Computed values

the WNb(010) surface (Cmmm, #65) (film thickness 6.8 Å) was studied in WC (remark: doubtful: it includes the strain energy of another functional's geometry), where its surface energy equals 3.03 J/m2.
Within optB88-vdW, the W2VSi6(001) surface (C222, #21) (film thickness 6.4 Å) (remark: doubtful: it includes the strain energy of another functional's geometry) is found to have a surface energy of 2.18 J/m2.